Computed values

Compound & Method & Remark & ΔE_f [H₂O(g)/CH₄(g)/HF(g)/H₂(g) reference] [eV] \\
\hline
CF₂C(O)O(ads) on Ru(0001) & optB88-vdW//rev-vdW-DF2 & the same calculation in rev-vdW-DF2 missed its lab check & 3.15 \\